Task: estimate the HSE06 hybrid DFT result for the •GeO_3 dangling-bond defect in the near-interface region of a nitrided GeO2/Ge(001) stack (5.1 Å into the a-GeO2 from interface 1) (remark: one site in one model; this method missed its lab check).
Answer: defect level (0/-1) above EV of germanium 0.42 eV